DFT-PBE predicts that trigonal lanthanum yttriate (space group #156) (under uniaxial strain of -1.2% in the [1-100] direction) has an a-axis lattice constant of 3.788 angstrom, a unit-cell parameter c of 6.058 angstrom, a mass density of 6.018 g/cm3, an average nearest-neighbour interatomic distance of 2.327 angstrom, a shortest La nearest-neighbour distance of 2.345 angstrom and a longest La bond length in the first coordination shell of 2.624 angstrom.